Computed values

Within harmonic transition-state theory on optB88-vdW//rev-vdW-DF2, the elementary step CHCHCCHO* + O* → CHCHCCO* + OH* on Ir(100) (remark: the same calculation in rev-vdW-DF2 missed its lab check on barriers) is found to have a base-10 logarithm of the per-site forward rate constant in s⁻¹ at 200 °C and unit coverages of 0.1, a base-10 logarithm of the per-site forward rate constant in s⁻¹ at 300 °C and unit coverages of 2.5, a base-10 logarithm of the per-site forward rate constant in s⁻¹ at 400 °C and unit coverages of 4.3 and a log10 of the site-normalized backward rate constant in s⁻¹ at unit coverages, 300 °C of 2.0.

Within r²SCAN on HSE06 geometries, the nitrogen-hydrogen pair (N_O–H_i) in cubic yttrium oxide (charge +1, spin 1/2, about C1 symmetry, nucleus: O with 4 Y at 2.30 to 2.34 Å, 2.72 Å from the atom with the most spin) (remark: this charge is never the stable one) is found to have an oxygen-17 quadrupole coupling constant (QCC) of -2.24 MHz and a local spin population from Voronoi analysis of 0.130 electrons.

oxygen vacancy with 2 incorporated fluorine atoms near the interface of amorphous ZrO2 on amorphous SiO2 (0.3 Å from interface 1 on the amorphous ZrO2 side) was studied in r2SCAN meta-GGA (remark: one site in one model; a lower structure may be missing; not checked against measurements), where its passivation reaction energy referenced to F2 molecules, with the Fermi level at mid-gap of amorphous ZrO2 (negative = exothermic) equals -8.67 eV and its energy change on passivating with 2 HF and liberating H2 (negative if exothermic), EF at mid-gap of amorphous ZrO2 equals -3.04 eV.

Within PBEsol on HSE06 geometries, the indium-silicon pair (In_Hf–Si_Hf) in monoclinic hafnium oxide (charge 0, spin 1/2, about C1 symmetry, nucleus: Hf with 7 O at 2.03 to 2.25 Å, 2.22 Å from the atom with the most spin) (remark: a lower, rearranged state exists) is found to have a local spin population from Voronoi analysis of -0.009 electrons.

the aqueous conversion of [Bi(H3SiO4)2(H2O)3]⁺ (roughly square pyramidal, singlet, ligand bound by 2 O, protonated at O ×6) to [Bi(H3SiO4)2(H2O)4]⁺ (octahedral, singlet, ligand bound by 2 O, protonated at O ×6) (balanced by liquid water; ligand, in any protonation state: silicate) was studied in r²SCAN-D4/SMD//B3LYP-D4 with no outer waters (remark: not checked against measurements), where its Gibbs energy change under standard-state conditions at 25 °C equals 11.9 kJ mol⁻¹.

An ordered monolayer of the sulfonic acid C4H10O3S (R-SO3H → RSO3* + H*, R = butyl, H* on a surface anion) on bare tetragonal SrTiO3(001), SrO-ended (coverage 3.3 molecules nm⁻², 1 per surface cell) was studied in r²SCAN+rVV10 on rev-vdW-DF2 geometries (remark: this kind of calculation missed its lab check; such changes were mostly too negative), where its ΔWF upon coating (vacuum-level offset, band bending not included) equals 1.28 eV.

Within HSE06 hybrid DFT, C interstitial near the nitrided SiO2/4H-SiC interface on the polar (0001) and (000-1) faces (0.6 Å into the amorphous SiO2 from interface 2, the C face, (000-1), of 4H-SiC against nitrided SiO2, bonded to 1 C + 1 O at charge +2, bonded to 1 C + 1 O + 1 Si at charge -2) (remark: one site in one model; includes a wider rearrangement of the stack; the defect moves or rebonds away from this site; this method missed its lab check) is found to have an effective correlation energy U_eff at charge state 0 of 3.20 eV and an effective correlation energy U_eff at charge state -1 of 1.07 eV.

Within HSE06 on r²SCAN geometries, an O atom (bonded to 1 In, 1 Ga and 1 Zn; 2.96 Å from the defect) at an O vacancy (charge 0; the missing O was bonded to 1 In and 2 Zn; nearest metals Zn at 1.8 Å, In at 1.8 Å, Zn at 1.8 Å, In at 3.4 Å and In at 3.4 Å) in amorphous In-Ga-Zn oxide (In:Ga:Zn = 1:3:2) (remark: such values missed their lab check; a learned potential made the glass) is found to have a ¹⁷O quadrupole coupling constant (C_Q) of 4.75 MHz.

Sn on Ga's site next to a vacancy of In in InGaZnO4 (P2/m) (with its cations ordered, on the In site with 6 O neighbours at a mean 2.19 Å, net spin 2 μB at charge +2 and 1 μB at charge +1) was studied in DD-r²SCAN + one-dimensional multiphonon theory with HSE06 coupling (remark: the same atoms are lower as another defect; from an extrapolated curve; such values missed their lab check badly, and real capture can be far faster), where its hole-capture cross section of the +1 charge state at 300 K, direct multiphonon process equals 1.1e-18 cm².

gaseous MgH(NEtMe) (name: (ethylmethylamido)hydridomagnesium) was studied in G0W0@ωB97X-D3(BJ)//ωB97X-D3(BJ) (remark: not checked against measurements), where its binding energy of occupied level 14, counted from the highest, with levels of like energy grouped equals 26.8 eV.

Within RPBE on r²SCAN geometries, an Pd atom dissolved interstitially in amorphous Ti37Al27C36 (largest interstitial voids as initial sites, relaxed, arithmetic mean over sites) (remark: the same calculation in r2SCAN missed its lab check; a learned potential made the glass; an estimate, as the glass settled further at some sites; single hops understate the barrier to diffusion) is found to have a dissolution energy at the saddle point of the lowest-barrier hop, relative to bulk Pd of -0.17 eV.

A copper atom occupying a zirconium lattice site (Cu_Zr) in monoclinic zirconia (P21/c, No. 14) (net magnetization 3 μB (q = +2), 2 μB (q = +1)) was studied in HISS (remark: the same atoms are lower as another defect; the spin is unsure; the host also self-traps holes; such values missed their lab check), where its vertical photoionisation energy for hole release from charge state +2 equals 2.26 eV.

An ordered monolayer of the carboxylic acid C12H24O3 (R-COOH → RCOO* + ½ H2, R = 11-hydroxyundecyl) on bare Au(111) substrate (coverage 4.58 molecules nm⁻², 1 per surface cell) was studied in r²SCAN+rVV10 on rev-vdW-DF2 geometries (remark: this kind of calculation missed its lab check; such changes were mostly too negative; without the herringbone reconstruction), where its change in work function after coating (Δφ) equals -0.39 eV.

Within HISS, In_P near the Al2O3/In-terminated InP(001) interface (7.8 Å into the InP from interface 2, the lower cation-terminated (001) face of InP against Al2O3, at a site bonded to 4 In) (remark: one site in one model; a metastable level in HSE06; includes a wider rearrangement of the stack; the same calculation in HSE06 missed its lab check) is found to have a thermodynamic charge transition level ε(+3/+2) referenced to the InP valence band maximum of 0.12 eV.

Within RPBE on r²SCAN geometries, Pd migration by the vacancy mechanism in NbSi2 (P6222) (on Si's site, paired with a vacancy of Si, rich limits set by the pure elements or spontaneous vacancies, ignoring other compounds) (remark: the same calculation in r2SCAN missed its lab check; diffusion in real samples may be far faster) is found to have an activation energy for diffusion including vacancy formation in the niobium-rich limit of 2.09 eV and an activation energy for diffusion including vacancy formation in the silicon-rich limit of 2.88 eV.

Within HSE06 on r²SCAN+rVV10 geometries, polar orthorhombic Hf0.75Zr0.25O2 (space group 29) with cation-site Ca at 6.25% and compensating O vacancies on 3.12% of the O sublattice (unstressed, a single quasi-random Hf23Zr7Ca2O62 supercell, uniform P reversal in which polar and spacer layers trade places) is found to have a calculated Eg (at the transition state) of 5.2 eV.

a two-step thermal ALD recipe for Ru on Ru(0001) (Ru(η4-C4H6)(PhEt) → N2O) (doses: 10 Pa for 2 s then 100 Pa for 10 s, with 5 s purges, PhEt: ethylbenzene) was studied in a mean-field microkinetic model on RPBE//rev-vdW-DF2 (worse than guessing on published processes) (remark: this model missed its lab check; the precursor already loosens a ligand as it lands; the model has no sink for the precursor's carbon, so any that stays limits growth; no growth of Ru, with solid C favoured; that may be false, as this functional puts deposition too far uphill), where its net Ru growth per cycle at 300 °C equals 0.12 atoms/nm².

Ta(NtBu)(NEt2)3 adsorbed on fluorinated bixbyite In2O3(111), with 3.4 bridging F per nm² (undissociated, 0.56 molecules/nm²) was studied in RPBE-D3//r²SCAN+rVV10 (remark: not checked against measurements; a bond of the surface opens), where its adsorption energy, negative when adsorption is favourable equals -0.96 eV.

Within LAK on r²SCAN geometries, an O atom (bonded to 2 In and 1 Zn; 3.83 Å from the defect) at interstitial H (charge -1; as H on metal; nearest metals In at 1.8 Å, Zn at 2.7 Å, In at 2.8 Å, Zn at 2.9 Å and Zn at 2.9 Å) in amorphous In-Zn oxide (In:Zn = 1:5) (remark: such values missed their lab check; a learned potential made the glass; usually not the lowest form at this charge; includes a lasting rearrangement of the glass) is found to have a ¹⁷O quadrupole coupling constant (C_Q) of 4.34 MHz.

Within r²SCAN ΔSCF on HSE06 geometries, an N atom (bonded to 2 Si at 1.72 to 1.76 Å and 1 Ga at 1.97 Å; 0.0 Å from the defect's centre; 1.3 Å into the amorphous Si3N4 from the interface at the metal face (0001) of Al0.25Ga0.75N) at an N dangling bond (backed by two Si and one Ga) (charge +1; 1.3 Å into the amorphous Si3N4 from the interface at the metal face (0001) of Al0.25Ga0.75N) in a stack of Si3N4 on polar-face Al0.25Ga0.75N (remark: atoms' shifts narrowly missed their lab check; one small model of the interface; includes a wider rearrangement of the stack; includes this model's interface dipole) is found to have a N 1s core-level shift relative to the mean binding energy inside defect-free Al0.25Ga0.75N of 0.34 eV.

A ruthenium atom occupying an indium lattice site (Ru_In) in InAl3As4 (P-43m, No. 215) (alloy with ordered site occupancies) was studied in DD-RSH-CAM, where its photoluminescence linewidth at 300 K for recombination of a valence-band hole with the defect in charge state -1 equals 0.27 eV.

Within TASK on r²SCAN geometries, In2O3 (Ia-3) with Ce on 3.12% of the In sites (9.5×10²⁰ cm⁻³) (periodic array of neutral dopants, site beside 6 O, at the undoped r2SCAN lattice, site symmetry 2, no spin-orbit coupling) (remark: not checked against measurements; another form is close in energy, and other methods may prefer it; dopant states pin the Fermi level, so the carrier count is an estimate) is found to have an energy shift of the top of the valence band on doping, with the cores of the host atoms lined up of -0.039 eV, a VBM spectral weight of 96 %, a cerium character of the valence band edge of 0.5 %, an energy of the minority-spin valence band edge relative to the majority-spin edge of 0.000 eV, a change in CBM energy due to doping, with the host atom cores as reference of 0.083 eV and a Bloch spectral weight of the CB edge of 95 %.

the reaction Al(CH3CH(CH2)CH3)(EtCp)* → Al(EtCp)* + CH3CH(CH2)CH3* on Al-terminated RuAl(100) was studied in harmonic transition-state theory on RPBE//rev-vdW-DF2, where its decadic logarithm of the forward rate coefficient in s⁻¹ at 200 °C equals 9.2, its decadic logarithm of the forward rate coefficient in s⁻¹ at 300 °C equals 10.1, its decadic logarithm of the forward rate coefficient in s⁻¹ at 400 °C equals 10.8 and its log10 of the site-normalized backward rate constant in s⁻¹ at unit coverages, 300 °C equals 8.2.

A vanadium atom occupying an yttrium lattice site in YAG (YAG) (Ia-3d, No. 230) (atoms exchanged with reservoirs of the pure elements) was studied in HSE06 hybrid DFT (remark: a hybrid suits this metal reservoir poorly; not checked against measurements), where its ΔHf (EF = E_VBM + Eg/2) equals 3.73 eV, its lowest-formation-energy charge state at midgap equals 0.00 e, its formation energy (charge +2, Fermi level at VBM) equals 1.16 eV, its formation energy (charge +1, Fermi level at VBM) equals 1.91 eV, its formation energy (charge 0, Fermi level at VBM) equals 3.73 eV and its formation energy (charge -1, Fermi level at VBM) equals 8.15 eV.